DFT results

Q: What does r²SCAN give for Li2MnSnO4 in Imma?
A: The net spin moment is 0.00 Bohr magnetons per atom.

Q: What does r²SCAN give for KCr3As5O19 in Cm?
A: The net spin moment is 0.21 Bohr magnetons per atom.

Q: What does GGA-PBE give for Ti4Cr2CN in P-3m1?
A: The net spin moment is 0.50 Bohr magnetons per atom.

Task: estimate the PBE+D3(BJ) result for Mo3ReS5Se3 in P3m1 (+3% [1-100] uniaxial strain, lateral dimensions fixed).
Answer: net spin moment 0.04 Bohr magnetons per atom

Task: estimate the r²SCAN result for KMnZn3F9 in P-6c2.
Answer: net spin moment 0.36 Bohr magnetons per atom

Task: estimate the rVV10 result for WMoSb2Cl2 in P-6m2.
Answer: net spin moment 0.09 Bohr magnetons per atom

Task: estimate the DFT-LDA result for PdCo2 in C2/m.
Answer: net spin moment 1.25 Bohr magnetons per atom

Q: What does r2SCAN+rVV10 give for FeZnTe2 in P-4m2?
A: The net spin moment is 0.00 Bohr magnetons per atom.

Q: What does r²SCAN give for CoGaAl2O6 in R3?
A: The net spin moment is 0.00 Bohr magnetons per atom.

Experiment gives unstrained GdCl3 (P63/m) a saturation moment per atom of 1.75 μB.
Q: What does DFT-LDA give for GdCl3 in P6_3/m (under uniaxial strain of +1% in the [0001] direction)?
A: The net spin moment is 1.75 Bohr magnetons per atom.

Task: estimate the PBE+U result for Sr3CaCo2O6 in Cm.
Answer: net spin moment 0.00 Bohr magnetons per atom

Q: What does r²SCAN give for CuMnO2 in P-1 (lattice fixed to that of NaMnO2)?
A: The net spin moment is 0.00 Bohr magnetons per atom.

Task: estimate the SCAN result for MnPSe3 in C2.
Answer: net spin moment 0.00 Bohr magnetons per atom

Q: What does GGA-PBE give for V6Ni16P7 in Fm-3m?
A: The net spin moment is 0.31 Bohr magnetons per atom.

Q: What does GGA-PBEsol give for CaMnBi2 in P4/nmm (remark: not the ground state)?
A: The net spin moment is 0.94 Bohr magnetons per atom.

Q: What does GGA-PBE give for Co2Pt2PdNi in C2/m?
A: The net spin moment is 0.93 Bohr magnetons per atom.